Simulation summary

crystal; symmetry; method; bandgap difference (lowest direct − fundamental, DD-r2SCANH) [eV]
Sr5B4TeO14; P4/mnc; DD-r²SCANH with spin-orbit coupling; 0.17